Computed values

| Formula | Space group | Theory | Remark | Result |
|---|---|---|---|---|
| rhombohedral AlSbO3 | R-3, #148 | G0W0 with the Bethe-Salpeter equation (from r²SCAN) | estimated for the indirect exciton, with the direct one at 5.10 eV | theoretical E_g^opt (G0W0+BSE) 4.27 eV |
| tetragonal SeI2 | P4_2/mnm, #136 | HSE06 | - | theoretical minimum direct band gap 1.67 eV |
| tetragonal Ti2IrCuSn2 | I-42d, #122 | r²SCAN | - | average volume per atom 18.8 Å3/atom |
| orthorhombic Rb2Cu2TiSe4 | C222, #21 | r²SCAN+rVV10 | - | formation energy -1.12 eV per atom |